First-principles data

| Compound | System | Theory | Remark | Enthalpy at 298 K relative to the separated reactants [kJ/mol] |
|---|---|---|---|---|
| the reactant complex of the gas-phase ligand exchange Nb((CH3)3CN)(N(CH3)2)3 + Zn(C2H5)2 → Nb((CH3)3CN)(N(CH3)2)2(C2H5) + Zn(N(CH3)2)(C2H5) | singlet | PBE0-D3(BJ)//ωB97X-D3(BJ) | not checked against measurements | -45.5 |
| product complex (PC) of the gas-phase protolysis reaction Al(N(CH3)2)3 + CH3SH → Al(N(CH3)2)2(CH3S) + HN(CH3)2 | singlet state | ωB97M-V//ωB97X-D3(BJ) | not checked against measurements | -133.5 |
| association complex formed by SiH2(OCH3)2 and AlH3 in the gas phase before they exchange ligands to yield SiH3OCH3 and AlH2(CH3O) | singlet state | PBE0-D3(BJ)//ωB97X-D3(BJ) | not checked against measurements | -92.4 |
| intermediate of the gas-phase ligand exchange Rh(EtCp)(CO)2 + AlCl3 → RhCl(CO)2 + Al(EtCp)Cl2 | singlet state, after bond formation but before bond cleavage | PBE0-D3(BJ)//ωB97X-D3(BJ) | not checked against measurements | -35.0 |
| gas-phase complex formed between TaBr5 and HN(CH3)2 before protolysis releases HBr and leaves Ta(N(CH3)2)Br4 | singlet state | PBE0-D3(BJ)//ωB97X-D3(BJ) | not checked against measurements | -118.7 |
| exit-channel complex of the protolysis Rh(NH2)2F4(g) + NH3(g) → Rh(NH2)3F3(g) + HF(g) | S = 3/2 | PBE0-D3(BJ)//ωB97X-D3(BJ) | not checked against measurements | -90.9 |
| reactant complex of the gas-phase oxidative addition Ir(hfac)(CO) + HCl → IrH(hfac)Cl(CO) | singlet; hfac: hexafluoroacetylacetonate | ωB97M-V//ωB97X-D3(BJ) | not checked against measurements | -110.3 |
| the reactant complex of the gas-phase protolysis WH2Cp2 + H2O2 → WH(OOH)Cp2 + H2 | singlet | ωB97M-V//ωB97X-D3(BJ) | not checked against measurements | -35.0 |
| reactant complex of the gas-phase reaction HfCpCl3 + Si(OH)3(Si(OH)3) → Hf(Si(OH)3)Cl3 + Si(OH)3(cyclo[CHCHCHCHCH]) | singlet; second reactant: a molecular model of an oxygen vacancy, which is an Si-Si bond; surface modeled: silica | PW6B95-D3(BJ)//ωB97X-D3(BJ) | not checked against measurements | -109.7 |
| product complex of the gas-phase protolysis Ni(Me-amd)2 + HI → Ni(Me-amd)I + HMe-amd | singlet; HMe-amd: N,N'-dimethylacetamidine, Me-amd: N,N'-dimethylacetamidinate | r²SCAN-D4//ωB97X-D3(BJ) | not checked against measurements | -164.6 |
| In(NH2)2Cl···NH3 precursor complex on the gas-phase protolysis pathway to In(NH2)3 + HCl | singlet state | ωB97M-V//ωB97X-D3(BJ) | not checked against measurements | -86.9 |
| product complex of the gas-phase ligand exchange Mo((CH3)3CN)2(N(CH3)2)2 + AlH(CH3)2 → MoH((CH3)3CN)2(N(CH3)2) + Al(N(CH3)2)(CH3)2 | singlet state | r²SCAN-D4//ωB97X-D3(BJ) | not checked against measurements | -199.1 |
| the reactant complex of the gas-phase ligand exchange RhHCl2 + SiH4 → RhH2Cl + SiH3Cl | triplet | ωB97M-V//ωB97X-D3(BJ) | not checked against measurements | -29.9 |
| Al(CH3)2(NH2)···NH3 precursor complex on the gas-phase protolysis pathway to Al(CH3)(NH2)2 + CH4 | singlet state | r²SCAN-D4//ωB97X-D3(BJ) | not checked against measurements | -85.5 |
| reactant complex of the gas-phase protolysis Pt(MeCp)(CH3)2Cl + HCl → Pt(MeCp)(CH3)Cl2 + CH4 | singlet state | PBE0-D3(BJ)//ωB97X-D3(BJ) | not checked against measurements | -37.2 |
| reactant complex of the gas-phase abstraction Cu(hfac)(vtms) + H → Cu(Si(CH2)(CH3)2(CHCH2))(hfac) + H2 | doublet; hfac: hexafluoroacetylacetonate, vtms: vinyltrimethylsilane, SiC5H12 | r²SCAN-D4//ωB97X-D3(BJ) | not checked against measurements | -53.4 |